{"formula": "the gas-phase reaction MgCp(iPr) → MgCp + iPr", "xc": "PBE0-D3(BJ)", "remark": "not checked against measurements", "BDE at 298 K [kJ mol⁻¹]": 200.3, "ΔS_rxn at 298 K and 1 bar [J/(mol K)]": 156}
{"formula": "adsorbed CH3C(O)CHC(CH2)O on Cu(111)", "xc": "RPBE//rev-vdW-DF2", "remark": "the same calculation in rev-vdW-DF2 missed its lab check", "ΔE_form with CH4, H2O and H2 gases as the energy reference [eV]": 8.07}
{"formula": "Si2H6/a-HfO2 with 6.7 surface OH groups per nm²", "case": "adsorbed without dissociation, 0.84/nm²", "xc": "r2SCAN+rVV10", "remark": "one small patch, and a learned potential made the glass", "E_vac(after adsorption) − E_vac(before adsorption) [eV]": -0.07}
{"formula": "first intermediate in the aqueous cleavage of the Si-O bond of SiF2-O in the ring SiF2O(SiH2O)3 (a cluster model of SiO2) by water", "case": "3 further explicit waters, in pure water, associative path; at this point: adduct", "xc": "ωB97M-V/SMD//B3LYP-D4", "WBI(Si–O_leaving)": 0.69, "IAO charge on the central Si atom [e]": 1.97, "IAO charge on the leaving O [e]": -1.02}
{"formula": "Cl–Re pair (neutral atoms, isolated)", "case": "ΔE = E_pair − ΣE_atom, lowest electronic state identified", "xc": "scalar-relativistic r2SCAN", "remark": "not checked against measurements; lacks spin-orbit coupling, which matters here", "pair interaction energy at an interatomic distance of 1 Å [eV]": 131.4, "pair interaction energy at an interatomic distance of 1.1 Å [eV]": 82.80, "pair interaction energy at an interatomic distance of 1.2 Å [eV]": 51.90, "pair interaction energy at an interatomic distance of 1.3 Å [eV]": 32.39, "pair interaction energy at an interatomic distance of 1.4 Å [eV]": 19.64, "pair interaction energy at an interatomic distance of 1.5 Å [eV]": 11.19}
{"formula": "melt-quenched amorphous InGaZnO4 (quench rate 270 K/ps)", "case": "O atom (bonded to 1 In and 2 Ga; 3.44 Å from the defect) at an O vacancy holding one H (charge +1; as H on metal; the missing O was bonded to 1 Ga and 3 Zn; nearest metals Ga at 1.8 Å, Zn at 2.1 Å, Zn at 2.3 Å, Zn at 2.8 Å and Zn at 2.9 Å)", "xc": "r2SCAN", "remark": "not checked against measurements; a learned potential made the glass; without the cell's charged background, about 0.2 eV higher per unit of positive charge; with the core hole its sign may differ", "initial-state contribution to the O 1s binding energy shift from the average over O atoms in the defect-free film [eV]": -0.34, "initial-state O 1s core-level shift (CLS) from the same atom's binding energy in the pristine structure [eV]": 0.03}
{"formula": "free-standing WSi2N4 monolayer with Re at the W site", "xc": "HSE06", "stable charge state at midgap Fermi level [e]": 1, "maximum stable charge state [e]": 1, "lowest accessible stable charge state q [e]": 0.00}
{"formula": "aqueous Ti–N bond cleavage by HF and H3O⁺ in the Ti(OH)3-NH2 cluster model of an oxidized titanium nitride surface", "case": "3 additional explicit water molecules, 1 M preassociated etchant, incoming ligand binds to the metal first", "xc": "ωB97M-V/SMD//B3LYP-D4", "remark": "this method missed its lab check; the metal has fewer neighbors than in many solids, so may react far more easily than its film; the metal may hold too few waters; ωB97M-V's barriers on metals are below measured ones", "maximum Gibbs energy rise from the reactants or any minimum to a later transition state at 25 °C [kJ mol⁻¹]": 43.3, "log10 of the Eyring rate constant per bond (s⁻¹) at 25 °C and 1 M preassociated etchant": 5.2}